PbV5Ge6 (space group P3m1), using the PbSi5Ge6 cell parameters by PBEsol -> calculated energy band gap 0.00 eV
Ba2MgS3 (space group P-6) by PBE (remark: doubtful) -> directionally averaged hole effective mass (harmonic mean) 1.434 m_0
ScGaAlN3 (space group P3m1) by PBEsol -> enthalpy of formation -1.17 eV/atom
Cr5Te8 (space group P-3m1), biaxially strained by -2% in the (0001) plane by PBE -> strain along the (0001) plane normal 2.391 %
wurtzite GaN by HSE06+D3(BJ) -> calculated energy band gap 2.97 eV [experiment: band gap = 3.4 eV (bulk)]
WTe2, ultrathin sheet, uniaxial ΔL/L_0 = +0.8% along the in-plane direction orthogonal to a shortest lattice vector by PBE -> wavenumber of the lowest-lying optical phonon at the Brillouin zone centre (negative if imaginary) 117.6 cm^-1
TaNbMo2Al12 (space group Pmmm), ε_[100] = -2.4%, uniaxial by r2SCAN -> longest Mo–X distance (X = first-shell neighbor) 2.905 angstrom, mean ε_trans 0.809 %
CaY (space group Pm-3m), ε_[110] = -2%, uniaxial by PET-MAD-S 1.6 (machine-learned potential) -> cell volume per atom 36.3 A^3/atom
B12PbSn (space group P4/mmm) by LDA -> calculated energy band gap 0.76 eV
wurtzite CdS (space group P63mc), +3% biaxial strain in the (0001) plane by PBE -> energy difference ΔE with respect to the unstrained lattice 12.97 meV per atom, mean biaxial stress (tension positive) 2.563 GPa
ReAg2Cl6 (space group R-3) by r2SCAN+rVV10 (remark: not the ground state) -> enthalpy of formation -0.83 eV/atom
Zr2NS (space group P4/mmm) by PET-OMAD-S (machine-learned potential) -> enthalpy of formation -1.48 eV/atom